Crystal & Case & Functional & Remark & Result \\
\hline
low-density amorphous InGaZnO$_4$ (5.24 g/cm³) & Zn atom (bonded to 4 O at 1.90 to 2.06 Å), non-defective cell, melt-quench realization 5 & LAK on r2SCAN geometries & such values missed their lab check; a learned potential made the glass & zinc-67 quadrupolar coupling C_Q -23.3 MHz \\
fluorinated (-111) facet of m-HfO$_2$ carrying 18.3 F per square nanometre & reaction Hf* + 4 F* + Zn(C2H5)2(g) → Hf vacancy + HfF3(C2H5)(g) + ZnF(C2H5)(g) at a top Hf atom (originally bonded to already come out onto the surface, 6.3 Å from its site, and has 6 F), on a reconstructed surface, cell area 1.31 nm² & rev-vdW-DF2//r2SCAN+rVV10 & r2SCAN+rVV10 missed its lab check on which materials etch; the surface has many rebuilt forms, and lower ones may exist; the surface is metastable, as it has a lower form & overall energy of reaction per atom etched 3.25 eV \\
HNEt2 adsorbed on hydroxylated monoclinic ZrO2(-111), with 4.5 bridging OH per nm² & not dissociated, surface concentration 0.75E14 cm-2 & r2SCAN+rVV10 & not checked against measurements & adsorption energy (negative if bound) -1.35 eV \\
wurtzite AlN with 4.17% Sc on the cation sublattice & zero stress, one Al$_{46}$Sc$_2$N$_{48}$ special quasirandom structure (SQS), single-domain & r²SCAN & - & piezoelectric tensor component e$_{33}$ 1.55 C/m2; piezoelectric tensor component e$_{31}$ -0.60 C/m2; piezoelectric tensor component e$_{15}$ -0.30 C/m2; piezoelectric stress constant e$_{31}$,f of a clamped thin film -1.08 C/m2 \\
Ba-substituted m-phase HfO$_2$ (P21/c) with a Ba cation fraction of 3.12% and a compensating O-vacancy fraction of 1.56% & +3% biaxial strain relative to the polar phase's (001) plane, lowest-energy orientation for this phase, one Hf$_{31}$BaO$_{63}$ SQS cell & LDA & not checked against measurements & smallest of the three pseudocubic lattice parameters 5.044 Å; intermediate pseudocubic lattice parameter 5.128 Å; longest pseudocubic axis 5.358 Å \\
gas-phase dissociative ionization e⁻ + TiCl3(OiPr) → TiCl3 + OiPr⁺ (rearranged) + 2 e⁻ & - & B2GP-PLYP-D3(BJ)//ωB97X-D3(BJ) & not checked against measurements & 0 K thermochemical threshold energy 10.04 eV \\
adlayer of tmeda on Ni/Si-terminated NiSi(010) (axes b < a < c) & 1.73 nm² cell, tmeda: tetramethylethylenediamine & rev-vdW-DF2 & - & electron work function at a surface coverage of 2.3 nm⁻² 2.65 eV; average QTAIM (Bader) charge per adsorbate at 2.3 nm⁻² -0.06 e \\
the reaction CH2C(CH)O* + O* → CHC(CH)O* + OH* on Ru(10-15) & - & optB88-vdW//rev-vdW-DF2 & not checked against measurements & reaction energy with each species adsorbed separately 0.37 eV \\
single Au atom on free-standing 1H-MoS$_2$ monolayer with a double O_S substitution at one S column & - & HSE06+rVV10 on r2SCAN+rVV10 geometries & not checked against measurements & penetration barrier through the sheet from the landing site 4.95 eV \\
hydroxylated α-Al$_2$O$_3$(0001) surface with 15.3 bridging OH groups per nm² & O atom (in a molecule with no bond to the surface; bonded to H and C; donating an H bond to O) of intact adsorbed HCOOH, surface concentration Γ = 0.73 nm⁻² & r2SCAN+rVV10 & - & oxygen–hydrogen bond length 1.06 Å; oxygen–carbon bond length 1.30 Å; d(H···O) of the donated H-bond 1.43 Å; height relative to the topmost heavy atom of the surface before adsorption 2.4 Å \\
reaction [Cu(H$_2$O)$_6$]²⁺ + C$_3$H$_{10}$N$_2$ ⇌ [Cu(C$_3$H$_{10}$N$_2$)(H$_2$O)$_3$]²⁺ + 3 H$_2$O in aqueous solution & ligand, in any protonation state: 1,3-diaminopropane & ωB97M-V/C-PCM//B3LYP-D4 with no outer waters & the same calculation in ωB97M-V/SMD missed its lab check; a structure keeps a stray imaginary mode & log10 of the stability constant at 25 °C 18.9 \\
amorphous SiOC (9 at.% C, no H, modeled as Si$_{42}$C$_{10}$O$_{64}$) & one NH3 molecule, diffusion bottleneck of a single cell, ring with 9 Si, 2 C and 7 O, center 1.71 Å from the nearest atom of the guest-free host, shortest contact d(N–Si) = 1.90 Å & r2SCAN+rVV10 & the glass is a bond-switching model; for the intact gas, which may also react with the glass & jump length across the barrier 3.7 Å; max. net displacement of a matrix atom in the diffusion jump 0.5 Å; single-hop migration barrier from the shallower site (coarser settings) 0.58 eV; single-hop migration barrier from the deeper site (coarser settings) 1.09 eV \\